| Formula | Symmetry | Method | Result |
|---|---|---|---|
| NaTl4Nb3O14 | R-3m | r2SCAN | modulus of rigidity 69 GPa; elastic modulus 180 GPa |
| (0001) MgTiO2 surface | No. 187 | r2SCAN | E_surf 1.6 J m⁻² |
| LiAgMg2Pd(PO4)2(SO4) | No. 15 | r2SCAN+rVV10 | modulus of rigidity 51 GPa; elastic modulus 132 GPa |
| KAuIn2S4 | No. 164 | r2SCAN+rVV10 | ρ 5.24 g/cm³; decomposition energy (negative if stable) 6 meV atom⁻¹; energy of cohesion 3.62 eV atom⁻¹ |